Computed values

MnFe4Ni5 in P4/m, (101) facet, 8.9 Å thick film by PBEsol → density of states within about 0.2 eV of the Fermi level 0.917 states/eV per atom, spin polarisation near the Fermi level -36.54 %, largest spin moment on one atom 3.076 μB
Mn4AlFeCo2C8 in C2 by PBEsol → formation energy 0.44 eV/atom
beta-yttrium disilicate in C2/m, point defect Hf(Y), on 1 of 6 sublattice sites by HSE06 (remark: doubtful: it includes the strain energy of another functional's geometry) → substitution energy 2.89 eV
TaVCrC2 in R3m, (11-20) facet, 7.4 Å thick film by PBEsol → density of states within about 0.2 eV of the Fermi level 0.754 states/eV per atom, spin polarisation near the Fermi level 7.66 %
MgPd7As2Te2 in I4/mmm, neutral point defect Te(Pd) (6-fold site), simulation box of 24 atoms by r2SCAN → mean outward shift of the defect site's first shell of neighbours 0.107 Å, largest shift of a host atom 0.500 Å
HfSn3S4Se4 in P3m1 by HSE06+D3(BJ) → calculated widest gap near the Fermi level 1.370 eV, calculated gap between filled and empty levels 1.370 eV
wolframite-type InVO4 in P2/c, Se substituting for V, 1 in 4 by PBEsol → calculated widest gap near the Fermi level 1.395 eV, calculated gap between filled and empty levels 0.000 eV
RhAgAuZn3 in I4/mmm by PET-OMAD-S (machine-learned potential) → formation energy -0.28 eV/atom
MnHfSb2 in P-3m1, (10-10) facet, 13.7 Å thick film by HSE12 → calculated band gap 0.00 eV
Mg2ZnS2Se in Cmc21, (110) surface, 12.0 Å film by PBEsol → calculated smallest direct gap 2.881 eV
Sb2S3 (antimony trisulfide) in P21/m, ultrathin sheet, 2-layer stack by rVV10 → calculated band gap 0.94 eV [experimental value: bulk Sb2S3 (orthorhombic): band gap 1.7 eV (0 K, approximate)]
FePt4 in I4/m, (100) facet, 12.2 Å thick film by HSE06 → magnetic moment 1.04 μB/atom
Rh5PtAl6 in Cmmm, neutral Rh vacancy (site 3 of 3), 36-atom cell by HSE06 → density of states within about 0.4 eV of the Fermi level 0.234 states/eV per atom
LiN3 (lithium azide) in R-3m, point defect C(N) (1-fold site), on 1 of 24 sublattice sites by HSE06 (remark: doubtful: it includes the strain energy of another functional's geometry) → substitution energy 2.98 eV
Pt4Au5 in I4/mmm, (110) facet, 6.0 Å thick film by HSE06 → calculated band gap 0.00 eV
Zn8SSeTe6 in Pmm2, neutral point defect V(Zn) (next to 1 S, 1 Se and 2 Te), relative to the pure elements, supercell of 32 atoms by LDA (remark: doubtful: it includes the strain energy of another functional's geometry) → formation energy 2.28 eV